First-principles data

With r2SCAN+U+rVV10, we obtain for FeCaTlCl5 (C2/c) a net spin moment of 0.00 μ_B/atom.